Simulation summary

compound; system; theory; remark; calculated Eg between filled and empty bands (doped supercell, sampled k-points) [eV]
Mo-substituted cubic SrTiO₃ (Pm-3m) ([Mo] = 2.1×10²¹ cm⁻³, 12.5% of Ti sites); periodic neutral impurities, r2SCAN lattice of the undoped host, spin-orbit coupling neglected; HSE06 on r²SCAN geometries; "not checked against measurements; a negative gap means that bands overlap; its carriers are neither clearly free nor bound"; -0.222
3C-SiC (space group F-43m) doped with 3.0×10²¹ cm⁻³ Mg occupying 6.25% of the C sites; neutral dopants in a periodic supercell, lattice constants fixed at the undoped r2SCAN values, 3m site symmetry, without SOC; HSE06 on r²SCAN geometries; "not checked against measurements; another form is close in energy, and other methods may prefer it"; 0.541